DFT results

[r2SCAN+rVV10] NH2 adsorbed on hydroxylated wurtzite ZnO(0001), with 5.6 bridging OH per nm², coverage 0.92 per nm², intact (remark: the gap nearly closes, so it's sensitive to the cell and method; the slab has an unscreened polarization field): shortest bond from adsorbate N to surface Zn = 2.06 Å, largest change in N-H bond length on adsorption = -0.007 Å